Computed values

According to hybrid DFT (HSE06), threefold-coordinated F next to Ti in HfO₂ at Δμ(O) = −4.5 eV (remark: Fermi level 2 eV below the conduction edge) has a formation energy of -1.45 eV.